First-principles data

With RPBE ΔSCF on r2SCAN+rVV10 geometries, we obtain for a surface Ta atom (bonded to 10 Ta, and to F and Mo of the adsorbate; 0.1 Å above the adsorbate-free surface's top heavy atom; one of 2 alike) beside reacted MoF6 (split into F4Mo (on Ta) and 2 × F (on Ta)) on pristine tantalum (110) substrate (adsorbed at a surface density of 0.81 × 10¹⁴ per cm²) (remark: its lab check passed, but had no case like this; other products may be lower) a binding energy of the Ta 4f7/2 photoemission line (zero at the Fermi level, calibrated using one measured line) of 22.10 eV and a binding energy offset of the tantalum 4f7/2 photoemission peak from the substrate's own peak of 0.53 eV. With PBEsol ΔSCF on r2SCAN+rVV10 geometries, we obtain for a surface Ta atom (bonded to 5 N, and to C of the adsorbate; 0.4 Å below the adsorbate-free surface's top heavy atom; one of 2 alike) beside intact adsorbed W(CO)6 on bare cubic TaN(100), distorted (coverage 0.65 per nm²) (remark: its lab check passed, but had no case like this; the thin slab distorts; the surface is metastable, as it has a lower form; a lower magnetic state wasn't used; the slab is probably too thin, so it may be 0.4 eV off; its calibration, in a metal, may not carry over) a binding energy of the Ta 4f7/2 photoemission line (zero at the Fermi level, calibrated using one measured line) of 23.38 eV.